Simulation summary

CdCl2SSr (No. 10)
functional: rev-vdW-DF2
direction-averaged hole mass m_h (harmonic mean): 0.701 m0

Ba3PbS4 (P4/mmm)
functional: LDA
direction-averaged hole mass m_h (harmonic mean): 0.321 m0

ordered MnClBr0.5I0.5 (No. 160)
functional: rev-vdW-DF2
direction-averaged hole mass m_h (harmonic mean): 0.667 m0
largest atomic spin magnetic moment: 4.430 Bohr magnetons

MgO4Sr (No. 12), at p = 12 GPa
functional: r²SCAN
remark: doubtful
direction-averaged hole mass m_h (harmonic mean): 1.293 m0

Al2STe2 (No. 44)
functional: r²SCAN
direction-averaged hole mass m_h (harmonic mean): 0.615 m0
modulus of rigidity (Hill average): 17.73 GPa
aggregate Young's modulus Y (VRH): 43.21 GPa
Hill-averaged Poisson ratio: 0.218
longitudinal wave speed c_L in a polycrystal: 3.586 km/s

C4H6N2Te2Ge (No. 59)
functional: rVV10
remark: doubtful: it relaxed to a cell whose proportions differ from the given one's by over 8%
direction-averaged hole mass m_h (harmonic mean): 1.517 m0
modulus of rigidity (Hill average): 3.52 GPa
aggregate Young's modulus Y (VRH): 9.35 GPa
Hill-averaged Poisson ratio: 0.327

SnClF3 (Cmcm), at 3 GPa
functional: r²SCAN
direction-averaged hole mass m_h (harmonic mean): 3.188 m0

In2O4Yb (No. 12)
functional: AK13
direction-averaged hole mass m_h (harmonic mean): 2.241 m0

C16H4Cl4N4 (No. 2), (001) in-plane biaxial strain of +1%
functional: HSE06+D3(BJ)
remark: doubtful
direction-averaged hole mass m_h (harmonic mean): 1.487 m0

SrInGaO4 (Imma)
functional: PBEsol
direction-averaged hole mass m_h (harmonic mean): 2.308 m0

YSeCl (Pmmn)
functional: MS1
remark: doubtful
direction-averaged hole mass m_h (harmonic mean): 0.744 m0

ordered LiLuPdSn0.5Si0.5 (No. 160), in the unit cell of Li2Lu2Pd2SiGe
functional: PBEsol
remark: doubtful
direction-averaged hole mass m_h (harmonic mean): 0.260 m0

ordered Cs0.2Na0.8Cl (No. 71)
functional: r2SCAN+rVV10
remark: doubtful
direction-averaged hole mass m_h (harmonic mean): 1.111 m0

HgGaAlSe3Te (P1)
functional: r²SCAN
direction-averaged hole mass m_h (harmonic mean): 0.351 m0

ordered PbHgS0.5Se1.5 (No. 156)
functional: GLLB-SC
direction-averaged hole mass m_h (harmonic mean): 0.643 m0

Ca4MgTe5 (No. 166), at p = 1.5 GPa
functional: r²SCAN
direction-averaged hole mass m_h (harmonic mean): 0.382 m0

CCl6In4O (No. 160)
functional: HSE06+D3
remark: doubtful
direction-averaged hole mass m_h (harmonic mean): 0.835 m0

Al2O6Te (No. 162), (11-20) in-plane biaxial strain of +3%
functional: r²SCAN
remark: doubtful
direction-averaged hole mass m_h (harmonic mean): 0.938 m0

defect chalcopyrite HgGa2Se4 (I-4), +3% uniaxial strain along [001]
functional: PBEsol
direction-averaged hole mass m_h (harmonic mean): 0.211 m0
strain energy per atom: 2.162 meV atom⁻¹
uniaxial stress (+ tensile, − compressive): 0.977 GPa

CdCsF5Rb2 (No. 71), (100) in-plane biaxial strain of -0.75%
functional: PBEsol
remark: doubtful
direction-averaged hole mass m_h (harmonic mean): 1.934 m0

CsRbK2Sr4Bi4 (I4mm)
functional: r²SCAN
direction-averaged hole mass m_h (harmonic mean): 0.830 m0
median photon energy of the optical transitions: 3.323 eV

RbCN (Pmmn)
functional: r²SCAN
direction-averaged hole mass m_h (harmonic mean): 3.679 m0
modulus of rigidity (Hill average): 4.52 GPa
aggregate Young's modulus Y (VRH): 12.33 GPa
Hill-averaged Poisson ratio: 0.363
longitudinal wave speed c_L in a polycrystal: 2.996 km/s

ordered Al0.8Ga0.2N (No. 119)
functional: r²SCAN
remark: doubtful
direction-averaged hole mass m_h (harmonic mean): 0.721 m0

Pt2S3Se3Sn (No. 156), (0001) in-plane biaxial strain of -1.6%
functional: r2SCAN+D3(BJ)-ATM
direction-averaged hole mass m_h (harmonic mean): 0.626 m0
strain energy per atom: 6.539 meV atom⁻¹
mean biaxial stress (tension positive): -3.061 GPa